Calculated properties

- Cu(111) (bare) versus SiOCH, represented by methylated amorphous SiO2 with 2.8 Si–CH3 and 1.4 OH per nm², initial uptake of Si2Cl6 after the inhibitor (dimethylamino)trimethylsilane (100 Pa; a layer with a one-molecule gap in each cell wherever it stays, which leaves SiOCH with none), precursor at 10 Pa: transition-state theory on rev-vdW-DF2//r2SCAN+rVV10 (no better than guessing on published processes) (remark: this method missed its lab check on sticking probabilities; first steps on ideal surfaces, not a film's selectivity; one patch of a glass that a learned potential made; the slab may have a lower form; this approach missed its lab check on selectivity; uptake on Cu(111) may be too low) log10 uptake rate on Cu(111) minus log10 uptake rate on SiOCH at 250 °C 2.0, log10 uptake rate on Cu(111) minus log10 uptake rate on SiOCH at 400 °C 1.8